{"formula": "LaVO2(IO3)4·H2O", "sg": "P21", "xc": "DFT-r2SCAN", "density of states effective mass for electrons [m₀]": 13, "CB effective density of states at 300 K [cm^-3]": 1.2e+21, "E_CB2 − E_CB1 [eV]": 0.00, "hole effective mass mh* [m₀]": 9.4, "m*_DOS,h [m₀]": 9.2, "effective DOS Nv (T = 300 K) [cm^-3]": 7e+20}
{"formula": "Li3FeRhO5", "sg": "P-1", "xc": "r2SCAN+U", "density of states effective mass for electrons [m₀]": 11, "CB effective density of states at 300 K [cm^-3]": 8.6e+20, "splitting between the lowest CB and the next like-spin CB [eV]": 0.00, "hole effective mass mh* [m₀]": 14, "m*_DOS,h [m₀]": 13, "effective DOS Nv (T = 300 K) [cm^-3]": 1.2e+21}
{"formula": "YbRe3O12", "sg": "P63/m", "xc": "DFT-r2SCAN", "density of states effective mass for electrons [m₀]": 12, "CB effective density of states at 300 K [cm^-3]": 1e+21, "splitting between the lowest CB and the next like-spin CB [eV]": 0.00, "separation between the spin-up and spin-down conduction band minima [eV]": 3.30, "hole effective mass mh* [m₀]": 14, "m*_DOS,h [m₀]": 12}
{"formula": "CrTiO3(OH)", "sg": "Pmc21", "xc": "r2SCAN+U", "density of states effective mass for electrons [m₀]": 8.1, "CB effective density of states at 300 K [cm^-3]": 5.7e+20, "splitting between the lowest CB and the next like-spin CB [eV]": 0.01, "hole effective mass mh* [m₀]": 3.1, "m*_DOS,h [m₀]": 3.2, "effective DOS Nv (T = 300 K) [cm^-3]": 1.4e+20}